{"formula": "Ru (0001), bare", "case": "reaction AlMe3 → C3H8Al* + H* (by C-H scission; AlMe3 = trimethylaluminium) at a full inhibitor layer of bis(dimethylamino)dimethylsilane (bound by SiMe2(NMe2)2 → SiC6H17N2* + ½ H2; 1.9 per nm²), 1.57 nm² surface unit cell", "xc": "rev-vdW-DF2//r2SCAN+rVV10", "remark": "not checked against measurements; other bonds change too; the inhibitors move aside, over an unknown barrier", "E(adsorbed products) − E(separated reactants) [eV]": -1.20}
{"formula": "elementary step (CH₃)₃CNH₂* → (CH₃)₃CNH* + H* on β-Mo₂N(001) (Mo/N termination)", "xc": "r2SCAN+rVV10//rev-vdW-DF2", "remark": "not checked against measurements", "energy of reaction with all species adsorbed separately [eV]": -0.28}
{"formula": "reaction Al(hfac)Cl* → AlCl* + hfac* on Al-terminated θ-CuAl2(001)", "case": "hfac: hexafluoroacetylacetonate", "xc": "RPBE//rev-vdW-DF2", "remark": "this method puts whole depositions too far uphill; the surface itself rearranges", "energy of reaction with all species adsorbed separately [eV]": 0.45}
{"formula": "surface reaction CNC(CH₃)NC* + O* ⟶ CNC(CH₂)NC* + OH* on the Rh(111) slab", "xc": "RPBE//rev-vdW-DF2", "remark": "not checked against measurements", "energy of reaction with all species adsorbed separately [eV]": 1.17}
{"formula": "the reaction CO* → C* + O* on Si-terminated MnP-type RhSi(011) (axes b < a < c)", "xc": "rev-vdW-DF2", "remark": "not checked against measurements", "energy of reaction with all species adsorbed separately [eV]": 1.58}
{"formula": "MoO₂I₂* → MoO₂I* + I* on Mo(110) already carrying 8.9 × 10¹⁴ C adatoms/cm²", "case": "1.12 nm² surface supercell", "xc": "rev-vdW-DF2", "remark": "this method puts whole depositions too far uphill; the surface itself rearranges; the layer rearranges into a higher form than its reference, and a lower one may exist; it may split as it lands; the layer has a lower arrangement that the search missed; may include a further rebuilding of the surface; the products may have a lower form, or attract", "energy of reaction with all species adsorbed separately [eV]": 0.06}
{"formula": "a-HfO₂ (6.7 OH/nm²) after the reaction O-H* + Ru(EtCp)2 → O-Ru(EtCp)* + EtCpH", "case": "reaction Ru(EtCp)* + H2 → RuH* + EtCpH, 1.19 nm² surface unit cell", "xc": "HSE06-D3(BJ)//r2SCAN+rVV10", "remark": "not checked against measurements; one patch of a glass that a learned potential made; other bonds change too", "energy of the separated products relative to the separated reactants [eV]": 2.62}
{"formula": "hydroxylated (1̄11) surface of monoclinic ZrO₂, bearing 4.5 bridging OH groups per square nanometre", "case": "reaction O-H* + O-Hf(C5H5)(NMe2)2* → (O)2Hf(C5H5)(NMe2)* + HNMe2 (later ligand exchange; following O-H* + HfCp(NMe2)3 → O-Hf(C5H5)(NMe2)2* + HNMe2; the grafted Hf is bonded to two O of the surface), surface cell area 1.33 nm²", "xc": "RPBE//r2SCAN+rVV10", "remark": "not checked against measurements", "overall reaction energy, products separated [eV]": -0.70, "reaction energy including product desorption, at the best site found [eV]": -1.07, "energy of reaction to the adsorbed products (desorption not included) [eV]": -0.14, "desorption energy of the gas-phase product [eV]": -0.57}